amorphous SiO2 with 4.1 OH per nm², reaction O-H* + Mo(NtBu)2(NMe2)2 → O-Mo(NtBu)2(NMe2)* + HNMe2 (Mo(NtBu)2(NMe2)2 = bis(tert-butylimido)bis(dimethylamido)molybdenum) at a full inhibitor layer of acetic acid (bound by AcOH + OH* → C2H3O2* + H2O; 3.4 per nm²), 1.45 nm² cell | HSE06-D3(BJ)//r2SCAN+rVV10 (remark: not checked against measurements; one patch of a glass that a learned potential made; the slab has a lower form) | reaction energy (from the separated reactants to the adsorbed products) -0.12 eV
reaction Ru(dmbd)(CO)3* → Ru(dmbd)(CO)2* + CO* on Ru(10-15), dmbd: 2,3-dimethylbutadiene | optB88-vdW//rev-vdW-DF2 (remark: this method puts whole depositions too far uphill; a bond is so stretched that an adsorbate may be little more than its pieces) | reaction energy (each species adsorbed separately) -1.87 eV
dissociation of adsorbed CHNH into adsorbed CNH and H on Mo(321) | rev-vdW-DF2 (remark: not checked against measurements) | reaction energy (each species adsorbed separately) -0.41 eV
Cu2O(100) with a bridging OH density of 5.6 nm⁻², as a model of the native oxide on Cu, reaction [C2H5O]* + MoCl5 → Cl* + [C2H5O]MoCl4 at a full inhibitor layer of ethanol (bound by EtOH + OH* → C2H5O* + H2O; 5.6 per nm²), less one molecule per cell,, 1.43 nm² surface unit cell | rev-vdW-DF2//r2SCAN+rVV10 (remark: not checked against measurements; other bonds change too) | reaction energy (from the separated reactants to the separated products) -0.81 eV
amorphous Si3N4 with 4.3 NH2 and 4.3 NH per nm², reaction Hacac → acac* + H* (by O-H scission, opening one of the surface's Si-N bonds; Hacac = acetylacetone (enol)), 1.16 nm² cell | ωB97M-V//r2SCAN+rVV10 (remark: not checked against measurements; its edge-sharing tetrahedra may be unusually reactive; one patch of a glass that a learned potential made; the slab has a lower form) | reaction energy (from the separated reactants to the adsorbed products) -0.80 eV
step in which adsorbed Al(C2H5)3 and adsorbed CuI react to give adsorbed Al(C2H5)3I and adsorbed Cu on Al-terminated θ-CuAl2(001) | RPBE//rev-vdW-DF2 (remark: this method puts whole depositions too far uphill; the surface itself rearranges) | reaction energy (each species adsorbed separately) 0.27 eV
otherwise clean 1 ML Ge/Si(001)-(2×1), reaction C2H5* → H* + C2H4(g) (β-hydride elimination; the group's β H atom goes to a surface Ge atom that is two bonds from its site) at the two atoms of one dimer (Ge-C2H5 and Ge-H), surface cell area 2.36 nm² | RPBE//r2SCAN+rVV10 (remark: not checked against measurements; a state with two lone dangling bonds may have a lower, spin-polarized form; its electronic state is in doubt) | reaction energy (to the separated products) 1.55 eV | desorption energy of the gaseous product 0.20 eV
pristine Cu(111), reaction PhPO3H2 → C6H6O3P* + H* (by O-H scission; PhPO3H2 = phenylphosphonic acid), 0.88 nm² surface unit cell | RPBE//r2SCAN+rVV10 (remark: not checked against measurements) | reaction energy (from the separated reactants to the adsorbed products) 0.44 eV